Calculated properties

formula & symmetry & theory & result \\
\hline
BiPo & P3̄m1, No. 164 & DFT (r2SCAN) & D_calc 9.23 g/cm^3; decomposition energy (negative if stable) 4 meV atom⁻¹; cohesion energy 2.37 eV atom⁻¹; DOS at EF 0.03 per eV per atom \\
Pb₂TeO₅ & C2/c, No. 15 & DD-r²SCANH with spin-orbit coupling & energy by which the lowest direct gap exceeds the band gap with the DD-r2SCANH functional 0.28 eV \\
HfAs & Fm3̄m, No. 225 & PBEsol with the coupling to phonons & Sommerfeld constant γ 4.08 mJ/(mol K²) \\
ordered Hg₀.₅Zn₀.₅Te₀.₂₅Se₀.₇₅ & C2, No. 5 & r²SCAN+rVV10 & net spin moment 0.00 Bohr magnetons per atom \\